At the DFT (LDA) level, strontium zinc aluminum silicide (Sr3ZnAl3Si2) (P-62m) shows a calculated bandgap of 0.00 eV.

At the DFT (LDA) level, calcium yttrium gold oxide (Ca2YAuO6) (Fm-3m) (remark: doubtful) shows a directionally averaged hole effective mass (harmonic mean) of 1.849 mₑ.

At the DFT-PBEsol level, Rb4H2ClBr (P2/m) (at 6 GPa) (remark: without LO-TO splitting) shows a highest optical phonon frequency at Γ of 833 cm-1.

At the r²SCAN+D3(BJ) level, magnesium aluminum gallium selenide (Mg3AlGaSe6) (R3m) (+1.5% uniaxial strain along [1-100]) (remark: without LO-TO splitting) shows a highest optical phonon frequency at Γ of 369 cm-1.